According to DFT (r2SCAN), a neutral Y interstitial in LaY2In6 (space group P6/mmm) (27-atom cell) has a DOS within ~0.4 eV of EF of 0.496 states/eV per atom.

At the vdW-DF2 level, a neutral missing Sn atom (v_Sn) in AgGa6Sn intermetallic (space group P4/mmm) (simulation box of 32 atoms) shows a DOS within ~0.4 eV of EF of 0.399 states/eV per atom.

At the r2SCAN+rVV10 level, a neutral Mo vacancy (site 2 of 3) in NbMo3Se6Te2 (space group P3m1) (36-atom cell) shows a DOS within ~0.4 eV of EF of 0.431 states/eV per atom.

At the SG4 level, the neutral Kr interstitial (Kr_i) in Zr2CuAs4 (zirconium copper arsenide) (space group P-4m2) (simulation box of 28 atoms) shows a DOS within ~0.4 eV of EF of 0.302 states/eV per atom.

According to DFT-LDA, Sc2GeTe (space group P63/mmc) has a DOS within ~0.4 eV of EF of 0.300 states/eV per atom.

At the optB88-vdW level, TiTaFeCo intermetallic (space group F-43m) shows a DOS within ~0.4 eV of EF of 0.974 states/eV per atom, an electron spin polarization in an energy window around EF of 29.12 % and a maximum local spin moment of 1.043 μB.

According to r2SCAN+SOC, a neutral missing Al atom (v_Al) (4-fold site) in ordered LaPd2Ga0.5Al1.5 (space group C222) (simulation box of 30 atoms) has a DOS within ~0.4 eV of EF of 0.640 states/eV per atom.

According to DFT (PBEsol), Ga incorporated on the Sn sublattice (Ga_Sn) (site 1 of 2) in Ni6AuIn3Sn2 intermetallic (space group Pmm2) (site fraction 1/4) has a DOS within ~0.4 eV of EF of 0.639 states/eV per atom.

According to HISS, a neutral C vacancy in Ge8SiC (space group Imm2) (50-atom cell) has a DOS within ~0.4 eV of EF of 0.117 states/eV per atom.

At the DFT (PBEsol) level, Ta4Nb2Mo intermetallic (space group Cmmm) shows a DOS within ~0.4 eV of EF of 0.945 states/eV per atom, a polycrystalline shear modulus in the Voigt-Reuss-Hill approximation of 49.49 GPa, an isotropic Young's modulus in the Voigt–Reuss–Hill (VRH) scheme of 137.3 GPa, a highest Gamma-point phonon wavenumber of the calculated cell of 319.9 cm^-1, a ΔE_mix vs. P6/mmm Ta4Nb3 and P6/mmm Ta4Mo3 of -5.342 meV atom⁻¹ and a Poisson's ratio (Hill) of 0.388.

According to r2SCAN+SOC, a neutral missing Ca atom (v_Ca) in CaIr2Si (calcium iridium silicide) (space group I41/amd) (simulation box of 32 atoms) has a DOS within ~0.4 eV of EF of 0.438 states/eV per atom.

At the DFT (PBEsol) level, a neutral missing Pt atom (v_Pt) in Ca2Pt2Ge (calcium platinum germanide) (space group Fdd2) (simulation box of 30 atoms) shows a DOS within ~0.4 eV of EF of 0.411 states/eV per atom.

According to DFT-LDA, orthorhombic nickel germanide(010) (6.9 Å thick) has a DOS within ~0.4 eV of EF of 0.523 states/eV per atom.

At the hybrid DFT (HSE06) level, Sn incorporated on the Bi sublattice (Sn_Bi) in MgCu4Bi intermetallic (space group F-43m) (site fraction 1/4) shows a DOS within ~0.4 eV of EF of 0.261 states/eV per atom.

According to hybrid DFT (HSE06), Cd incorporated on the Sb sublattice (Cd_Sb) (site 3 of 3) in Mo2Sb3 (molybdenum antimonide) (space group C2/m) (site fraction 1/18) (remark: doubtful: the average over energy may be far from the value at the Fermi level itself, and can even change the other way) has a DOS within ~0.4 eV of EF of 0.321 states/eV per atom.

According to N12, Al incorporated on the Ga sublattice (Al_Ga) in Sc6Ga2N (scandium gallium nitride) (space group Fm-3m) (site fraction 1/8) has a DOS within ~0.4 eV of EF of 0.859 states/eV per atom.

At the DFT (r2SCAN) level, W substituting for Nb in NbVSb4 (space group Cm) (1 in 6) shows a DOS within ~0.4 eV of EF of 0.342 states/eV per atom.

According to DFT-LDA, V2Al3 intermetallic (space group P4/m) has a DOS within ~0.4 eV of EF of 0.734 states/eV per atom.

According to DFT (r2SCAN), I substituting for Se (site 1 of 5) in Nb2W2S3Se5 (space group Pm) (1 in 10) has a DOS within ~0.4 eV of EF of 0.354 states/eV per atom.

At the optB88-vdW level, a neutral Ni vacancy in La2NiN2 (space group I4/mmm) (25-atom cell) shows a DOS within ~0.4 eV of EF of 0.409 states/eV per atom.

According to vdW-DF2, a neutral missing Ru atom (v_Ru) in RuCuCo2Al4 intermetallic (space group I4/mmm) (simulation box of 32 atoms) has a DOS within ~0.4 eV of EF of 0.453 states/eV per atom.

According to DFT-LDA, a neutral missing P atom (v_P) (site 2 of 2) in Pd2P (palladium phosphide) (space group P31m) (simulation box of 27 atoms) has a DOS within ~0.4 eV of EF of 0.354 states/eV per atom.

At the r2SCAN+SOC level, BaLaBi intermetallic (space group I4/mmm) shows a DOS within ~0.4 eV of EF of 1.077 states/eV per atom.

According to hybrid DFT (HSE06), Li2CaAg2As2 (lithium calcium silver arsenide) (space group R-3m) has a DOS within ~0.4 eV of EF of 0.056 states/eV per atom.